Cs₂CuAuBr₂Cl₄ (I4/mmm) / r²SCAN+rVV10 / hole effective mass mh* in the (001) plane 0.31 m₀ / effective mass of holes in the c direction 0.85 m₀
Er(NO₃)₃ (P2₁/c) / r²SCAN+rVV10 / effective hole mass along a direction tilted 2° from the c axis 6.5 m₀ / m*h,b 13 m₀ / hole mass 2° off the bc-plane normal 28 m₀
RbSbH₂Br₈ (P1̄) / r²SCAN+rVV10 / hole mass along an axis tilted 3° from [11̄0] 1.3 m₀ / effective mass of holes in the [110] direction 3.5 m₀ / effective hole mass along a direction tilted 3° from the normal to the a–b plane 15 m₀
C8H24AsGaSi2 (P-1) / r²SCAN+rVV10 / hole effective mass at 8° from the b axis 6.6 m₀ / effective hole mass along a direction tilted 12° from the normal to the a–b plane 26 m₀
Tb₂CuB₈O₁₆ (P2₁/c) / r2SCAN / m*h,b 4.7 m₀ / effective mass of holes in the c direction 12 m₀
Ca2NpO4 (Pbam) / r2SCAN / mh* (∥ a) 10 m₀ / effective mass of holes in the c direction 24 m₀
C₈H₈N₄S (P1̄) / r²SCAN+rVV10 / hole mass along an axis tilted 9° from [101̄] 2.0 m₀ / hole effective mass at 17° from the b axis 3.4 m₀ / hole mass 31° off the bc-plane normal 9.9 m₀
Cs₃Rb₂CuSb₂ (R3̄m) / r²SCAN+rVV10 / hole effective mass mh* in the (001) plane 1.1 m₀ / effective mass of holes in the c direction 0.78 m₀